DFT results

| compound | system | theory | remark | decadic logarithm of the barrier-crossing frequency per vacant site in s⁻¹ from the gas at 1 Torr and 25 °C | decadic logarithm of the barrier-crossing frequency per vacant site in s⁻¹ from the gas at 1 Torr and 250 °C | decadic logarithm of the barrier-crossing frequency per vacant site in s⁻¹ from the gas at 1 Torr and 600 °C |
|---|---|---|---|---|---|---|
| F-Si(110) surface with each top Si atom singly terminated | etch step (*Si)(*SiF)SiF2 + HF(g) → (*Si)SiF3 + *SiHF (HF breaking the Si-Si chain bond; once the site has reacted with 1 F2), supercell cross-section 1.25 nm² | transition-state theory on RPBE//r2SCAN+rVV10 | r2SCAN+rVV10 missed its lab check on barriers | -24.7 | -13.0 | -6.7 |